{"compound": "ferroelectric orthorhombic hafnium(IV) oxide", "system": "scandium–carbon complex (Sc_Hf–C_O), charge 0, spin 1/2, on the O site with 3 Hf at a mean 2.10 Å, about C1 symmetry, nucleus: O with 1 C at 1.42 Å, 1 Sc at 2.06 Å and 1 Hf at 2.14 Å, 1.42 Å from the atom with the most spin", "method": "DD-PBE0 on HSE06 geometries", "remark": "this charge is never the stable one; the electron may be partly the host's own", "a_iso(¹⁷O) [MHz]": -11.9, "¹⁷O dipolar hyperfine coupling T (A∥ = a_iso + 2T) [MHz]": -19.6, "oxygen-17 quadrupole coupling constant (QCC) [MHz]": -7.52, "local spin population from Voronoi analysis [electrons]": 0.116}